DFT results

AlGeNi6 [P4/mmm] was studied in r2SCAN meta-GGA, where its energy of formation equals -0.34 eV per atom.
Within r2SCAN meta-GGA, Fe3CoGa [Cm] is found to have an energy of formation of -0.12 eV per atom.
Within DFT (PBEsol), Zr3Ni4Sb4 [I-42m] is found to have an energy of formation of -0.69 eV per atom.
CaCo2Ge2 [I4/mmm] was studied in r2SCAN meta-GGA, where its energy of formation equals -0.40 eV per atom.
Cu3NiCr8S16 [R3m] was studied in r2SCAN meta-GGA, where its energy of formation equals -0.89 eV per atom.
Cu4Mo5O17 [P-1] was studied in r2SCAN+U, where its energy of formation equals -1.60 eV per atom.
BaSr2(PO4)2 [R-3m] was studied in HSE06 hybrid DFT, where its energy of formation equals -3.00 eV per atom.
Within r2SCAN meta-GGA, Cu4GaNi15 [P4/mmm] is found to have an energy of formation of -0.01 eV per atom.
Within HSE06 hybrid DFT, CrO9P3 [Cc] is found to have an energy of formation of -2.29 eV per atom.
Zr9O2N4 [P-3c1] was studied in r2SCAN meta-GGA, where its energy of formation equals -1.83 eV per atom.
Within r2SCAN+U, Mg2O3V [Immm] is found to have an energy of formation of -2.74 eV per atom.
Within r2SCAN meta-GGA, BGd3O3S3 [P-1] is found to have an energy of formation of -2.83 eV per atom.
Within r2SCAN meta-GGA, α-Fe2O3 [R-3c] is found to have an energy of formation of -1.69 eV per atom. Measurements on it find a formation enthalpy of -822.54 kJ/mol (hematite, 298 K).
Within r2SCAN+rVV10, SSeZr [P3m1] is found to have an energy of formation of -1.68 eV per atom.
Within r2SCAN meta-GGA, NbMnP [Pnma] is found to have an energy of formation of -0.86 eV per atom.
monoclinic Ge2In2O7 was studied in r2SCANh, where its energy of formation equals -1.85 eV per atom.
Mg5O6V [C2/m] was studied in HSE06 hybrid DFT, where its energy of formation equals -2.74 eV per atom.
Cd3In2Se6 [R3] was studied in r2SCAN+rVV10, where its energy of formation equals -0.70 eV per atom.
Within r2SCAN meta-GGA, BeO4Se [I-4] is found to have an energy of formation of -1.43 eV per atom. When BeO4Se (phase not stated) is measured, the formation enthalpy is -890.36 kJ/mol, or -1.538 eV/atom (298.15 K).
Cu2NiO5Si [C2/m] was studied in r2SCAN+U, where its energy of formation equals -1.65 eV per atom.
Within r2SCAN meta-GGA, pyrochlore Er2O7V2 is found to have an energy of formation of -3.29 eV per atom.
Within r2SCAN meta-GGA, In3Na3O8Pd [R-3m] is found to have an energy of formation of -1.63 eV per atom.
Within HSE06 hybrid DFT, Er2O2Se [P-3m1] is found to have an energy of formation of -3.33 eV per atom.
Within r2SCAN meta-GGA, calcite-type InBO3 [R-3c] is found to have an energy of formation of -2.29 eV per atom.
Within r2SCAN+U, La2NiCoO6 [P21/c] is found to have an energy of formation of -2.53 eV per atom.
Within PBE0, Ca5(BO3)3Cl [C2221] is found to have an energy of formation of -2.96 eV per atom.
Within r2SCAN meta-GGA, Ac2O6Pu [Pnnm] is found to have an energy of formation of -3.26 eV per atom.
Within r2SCAN+rVV10, KMnO4 [P21/c] is found to have an energy of formation of -1.57 eV per atom. Experiment gives KMnO4 (Pnma) a formation enthalpy of -192.9 kcal/mol (291 K).
Within r2SCAN+U, LiMnO4P [Cc] is found to have an energy of formation of -2.50 eV per atom.
Co3Zn2Ge2 [R-3m] was studied in r2SCAN meta-GGA, where its energy of formation equals -0.01 eV per atom.
Within r2SCAN meta-GGA, Fe3Al2B2 [Cmmm] (no spin) is found to have an energy of formation of -0.17 eV per atom.
Within r2SCAN+rVV10, Sr3As4 [Fdd2] is found to have an energy of formation of -1.16 eV per atom.